VH (I-4m2), treated as non-magnetic | r²SCAN | formation energy: -0.23 eV/atom
Cu2PtRuO5 (P1) | r²SCAN | formation energy: -0.70 eV/atom
Tm2S3 (R-3c) | r²SCAN | formation energy: -2.39 eV/atom
CoWO3(BO3) (P-3) | r2SCAN+U | formation energy: -1.96 eV/atom